- Be3 Ge3 O12 S1 Zn4 [P-43n], F replacing O (FO): the study of a defect in HSE06 (on r2SCAN's structures) defect's donor level by HSE06, below the conduction-band bottom 0.96 eV, defect's acceptor level by HSE06, above the valence-band top 4.09 eV, defect's deepest level by HSE06, from the nearer band edge 0.96 eV
- Al1 Ga1 O6 Te1 [P42nm]: r2SCAN formation energy -2.02 eV per atom